1. Y2Fe3Si5 [#72]: DFT-r2SCAN Y 4d orbital occupancy per atom 2.4, mean energy of the filled yttrium 4d states measured from the Fermi level -3.09 eV, Fe 3d orbital occupancy per atom 7.0, mean energy of the filled iron 3d states measured from the Fermi level -2.14 eV, Si 3p orbital occupancy per atom 2.9, mean energy of the filled silicon 3p states measured from the Fermi level -3.91 eV